Simulation summary

We ran DFT (PBE) on rhombohedral Pd14Ni6Sb7 in R-3 and found that its largest spin moment on one atom is 0.000 μB.
When O in P42/mnm (at 3 GPa) is calculated with PBEsol+D3, the largest spin moment on one atom is 0.624 μB.
We ran WC on NpF3 in P63/m and found that its largest spin moment on one atom is 3.762 μB.
When monoclinic Cs3RbRhO4 in Cm (shear strain of +3.6% between the [010] and [100] directions) is calculated with DFT (LDA), the largest spin moment on one atom is 1.480 μB.